Task: estimate the r²SCAN result for orthorhombic VPd₃Pt intermetallic (Cmcm, No. 63).
Answer: DOS(EF) (with SOC) 0.84 per eV per atom

Task: estimate the r²SCAN result for monoclinic BaLaAu₂ intermetallic (P2₁/m, No. 11).
Answer: DOS(EF) (with SOC) 0.80 per eV per atom

Q: What does r²SCAN give for YSc2Ir9 (R-3m)?
A: The DOS(EF) (with SOC) is 0.98 per eV per atom and the atomisation energy per atom including spin-orbit effects is 6.41 eV atom⁻¹.

Task: estimate the r²SCAN result for orthorhombic Rh₅IrAl₆ intermetallic (Cmmm, No. 65).
Answer: DOS(EF) (with SOC) 0.27 per eV per atom and atomisation energy per atom including spin-orbit effects 5.66 eV atom⁻¹

Q: What does r²SCAN give for TaRu2Au (P4/mmm)?
A: The DOS(EF) (with SOC) is 0.50 per eV per atom.

Q: What does r²SCAN give for monoclinic Hf₂TiRh₄As₄ (hafnium titanium rhodium arsenide) (Pm, No. 6)?
A: The DOS(EF) (with SOC) is 0.69 per eV per atom.

Q: What does r²SCAN give for La6Rh2IrN (R3)?
A: The DOS(EF) (with SOC) is 0.37 per eV per atom and the atomisation energy per atom including spin-orbit effects is 5.24 eV atom⁻¹.

Q: What does r²SCAN+rVV10 give for rhombohedral LiTl₄Np₃Te₈ (lithium thallium neptunium telluride) (R3̄m, No. 166)?
A: The DOS(EF) (with SOC) is 0.42 per eV per atom.

Task: estimate the r²SCAN result for IrPd3As8 (R-3).
Answer: DOS(EF) (with SOC) 0.39 per eV per atom

Task: estimate the r²SCAN result for tetragonal BaCuZnSn₂ intermetallic (I4̄m2, No. 119).
Answer: DOS(EF) (with SOC) 0.33 per eV per atom

Q: What does r²SCAN give for rhombohedral LiTl₂Os₃O₁₂ (lithium thallium osmium oxide) (R3̄m, No. 166)?
A: The DOS(EF) (with SOC) is 0.17 per eV per atom.

Task: estimate the r²SCAN+rVV10 result for orthorhombic CuInZrTe₃ (copper indium zirconium telluride) (Pnma, No. 62).
Answer: DOS(EF) (with SOC) 0.03 per eV per atom

Task: estimate the r²SCAN result for hexagonal GeTaS₂ (P6₃/mmc, No. 194).
Answer: DOS(EF) (with SOC) 0.29 per eV per atom

Task: estimate the r²SCAN result for monoclinic Sr₈Sn₂Ge (strontium tin germanide) (C2/m, No. 12).
Answer: DOS(EF) (with SOC) 0.35 per eV per atom

Task: estimate the r²SCAN result for tetragonal MgTi₂Pt₃ intermetallic (P4/mmm, No. 123).
Answer: DOS(EF) (with SOC) 0.45 per eV per atom and atomisation energy per atom including spin-orbit effects 5.36 eV atom⁻¹

Q: What does r²SCAN give for tetragonal Ta₅Nb₄Fe intermetallic (P4/mmm, No. 123)?
A: The DOS(EF) (with SOC) is 1.17 per eV per atom and the atomisation energy per atom including spin-orbit effects is 6.75 eV atom⁻¹.

Q: What does r²SCAN give for monoclinic Cs₂Am₃O₆ (cesium americium oxide) (C2/m, No. 12)?
A: The DOS(EF) (with SOC) is 0.26 per eV per atom.

Task: estimate the r²SCAN result for Hf2AlBi3 (P-4m2).
Answer: DOS(EF) (with SOC) 0.32 per eV per atom

Q: What does r²SCAN+rVV10 give for trigonal LaIrI (lanthanum iridium iodide) (P3̄m1, No. 164)?
A: The DOS(EF) (with SOC) is 0.25 per eV per atom.

Q: What does r²SCAN give for tetragonal BaAu₂ZnIn intermetallic (I4̄m2, No. 119)?
A: The DOS(EF) (with SOC) is 0.50 per eV per atom.

Task: estimate the r²SCAN+rVV10 result for KEuCu2Te4 (P4mm).
Answer: DOS(EF) (with SOC) 0.46 per eV per atom

Task: estimate the r²SCAN result for orthorhombic HfZrGe₄ (hafnium zirconium germanide) (Amm2, No. 38).
Answer: DOS(EF) (with SOC) 0.26 per eV per atom

Task: estimate the r²SCAN result for orthorhombic IrGaGe₂ (iridium gallium germanide) (Cmcm, No. 63).
Answer: DOS(EF) (with SOC) 0.19 per eV per atom

Task: estimate the r²SCAN result for tetragonal SmPdSb₂ (samarium palladium antimonide) (P4/nmm, No. 129).
Answer: DOS(EF) (with SOC) 0.60 per eV per atom

Task: estimate the r²SCAN result for tetragonal Hf₂Fe intermetallic (I4/mcm, No. 140).
Answer: DOS(EF) (with SOC) 0.86 per eV per atom and atomisation energy per atom including spin-orbit effects 5.56 eV atom⁻¹

Task: estimate the r²SCAN result for tetragonal Ca₂Au₄Ga₃Ge (calcium gold gallium germanide) (P4̄m2, No. 115).
Answer: DOS(EF) (with SOC) 0.37 per eV per atom

Task: estimate the r²SCAN+rVV10 result for cubic CuGaCr₄Te₈ (copper gallium chromium telluride) (F4̄3m, No. 216).
Answer: DOS(EF) (with SOC) 0.11 per eV per atom

Task: estimate the r²SCAN result for trigonal BiAlSbO₆ (P3̄1c, No. 163).
Answer: DOS(EF) (with SOC) 0.24 per eV per atom

Q: What does r²SCAN give for trigonal LaY₃Pt₈ intermetallic (P3m1, No. 156)?
A: The DOS(EF) (with SOC) is 0.48 per eV per atom and the atomisation energy per atom including spin-orbit effects is 5.86 eV atom⁻¹.

Q: What does r²SCAN give for tetragonal VPd₁₂Bi₃ intermetallic (P4/mmm, No. 123)?
A: The DOS(EF) (with SOC) is 0.65 per eV per atom.

Task: estimate the r²SCAN+rVV10 result for hexagonal NaHgSb (sodium mercury antimonide) (P6₃mc, No. 186).
Answer: DOS(EF) (with SOC) 0.04 per eV per atom

Q: What does r²SCAN give for tetragonal Ba₂Pt₄SnGe₃ (barium platinum tin germanide) (P4̄m2, No. 115)?
A: The DOS(EF) (with SOC) is 0.47 per eV per atom.